| Compound | Symmetry | System | Theory | Remark | Surface energy [J/m²] | observed |
|---|---|---|---|---|---|---|
| monoclinic Sc2TiSiO7 | Cm | (010)-oriented surface, 4.3 Å slab | SevenNet-l3i5 (machine-learned potential) | - | 1.3 | - |
| B2 YRh | - | (110)-oriented surface, 4.8 Å slab | PBE | doubtful: it includes the strain energy of another functional's geometry | 1.1 | - |
| 4H-ZnSe | P63mc | (10-10) surface, 3.4 Å film | PET-OMat-S (machine-learned potential) | - | 0.2 | ZnSe (F-43m): surface energy 0.6 J/m² ((110) face, fracture energy, fracture experiments) |
| Sc3Al2N5 | I4/mmm | (110) surface, 4.3 Å film | PBEsol | - | 1.2 | - |
| fluorite CdF2 | - | (110)-oriented surface, 9.7 Å slab | PBE | - | 0.5 | - |
| Bi-I | - | (11-20)-oriented surface, 6.9 Å slab | r2SCAN+rVV10 | doubtful: it includes the strain energy of another functional's geometry | 0.5 | Bi (phase not stated): mean surface energy 0.55 J/m² (523 K, approximate value) |
| Al5InAs6 | Cm | (010) surface, 12.2 Å film | PBEsol | - | 0.8 | - |
| B20 RuSi | - | (001)-oriented surface, 9.4 Å slab | SCAN | doubtful: it includes the strain energy of another functional's geometry | 2.4 | - |
| FeB-type MnB | - | (001)-oriented surface, 6.1 Å slab | PBEsol | - | 3.7 | - |
| monoclinic YNbO4 | P2_1 | (001)-oriented surface, 10.6 Å slab | PBEsol | - | 1.8 | - |
| monoclinic GeSiO4 | P2_1/c | (010)-oriented surface, 6.6 Å slab | PBEsol | doubtful: it includes the strain energy of another functional's geometry | 1.2 | - |
| orthorhombic Ni2InSb | Pmn2_1 | (100)-oriented surface, 7.6 Å slab | PET-OMat-S (machine-learned potential) | - | 1.0 | - |
| FeCoNi | Imm2 | (010) surface, 8.8 Å film | EAM (force field) | - | 1.8 | - |
| tetragonal Ta2Co | I4/mcm | (101)-oriented surface, 7.6 Å slab | MACE-MPA-0 (machine-learned potential) | - | 2.5 | - |
| orthorhombic TiSnS4 | Imma | (110)-oriented surface, 10.2 Å slab | PBEsol | - | 0.3 | - |
| MgZnO2 | P3m1 | (11-20) surface, 8.2 Å film | PBE | doubtful: it includes the strain energy of another functional's geometry | 1.3 | - |
| tetragonal SnGeO4 | I-4m2 | (100)-oriented surface, 7.8 Å slab | CHGNet 0.3.0 (machine-learned potential) | - | 0.5 | - |
| orthorhombic TaNbAsP | Imm2 | (010)-oriented surface, 6.8 Å slab | PET-OMat-S (machine-learned potential) | - | 2.4 | - |
| orthorhombic PtNi5 | Cmmm | (100)-oriented surface, 5.4 Å slab | PBE | - | 2.1 | - |
| rhombohedral Cd2SSe | R-3m | (11-20)-oriented surface, 7.9 Å slab | PBEsol | doubtful: it includes the strain energy of another functional's geometry | 0.7 | - |
| orthorhombic Hg4ZnTe5 | Imm2 | (100)-oriented surface, 9.0 Å slab | PBE | doubtful: it includes the strain energy of another functional's geometry | 0.1 | - |
| rhombohedral InAlO3 | R3c | (11-20)-oriented surface, 10.3 Å slab | PBE+D3 | doubtful: it includes the strain energy of another functional's geometry | 1.5 | - |
| 3R-CuInO2 | - | (10-10)-oriented surface, 5.8 Å slab | PBEsol | doubtful: it includes the strain energy of another functional's geometry | 1.3 | - |
| tetragonal RuCuAl4 | I422 | (100)-oriented surface, 11.9 Å slab | PBE | doubtful: it includes the strain energy of another functional's geometry | 1.6 | - |